Calculated properties

We ran harmonic transition-state theory on rev-vdW-DF2 on the reaction CH3C(CH2)OH* → CH3C(CH)OH* + H* on Ru(10-15) (remark: this method missed its lab check on barriers) and found that its base-10 logarithm of the forward reaction rate constant in s⁻¹ at 200 °C is 8.8, its base-10 logarithm of the forward reaction rate constant in s⁻¹ at 300 °C is 9.5, its base-10 logarithm of the forward reaction rate constant in s⁻¹ at 400 °C is 10.0, its common logarithm of the rate constant of the back reaction in s⁻¹ per site, at 300 °C and unit coverages is 7.1 and its log10 of the reaction probability per incident gas molecule at 300 °C is 0.0.
When the reaction MoO2(acac)2* → MoO2(acac)* + acac* on Mo(110) precovered with 9.1 H per nm² (1.75 nm² cell, acac: acetylacetonate) is calculated with harmonic transition-state theory on r²SCAN+rVV10//rev-vdW-DF2 (remark: the same calculation in rev-vdW-DF2 missed its lab check on clean surfaces' barriers; the barrier may be too high, as the path starts above the reactants' lowest state; the path may rise further; only an estimate, as no saddle converged; may be too fast, as any rise to the separated fragments isn't counted), the base-10 logarithm of the forward reaction rate constant in s⁻¹ at 200 °C is -1.5, the base-10 logarithm of the forward reaction rate constant in s⁻¹ at 300 °C is 1.1, the base-10 logarithm of the forward reaction rate constant in s⁻¹ at 400 °C is 2.9 and the log₁₀ of the reaction probability per gas-surface collision at 300 °C, without blocking by the layer is 0.0.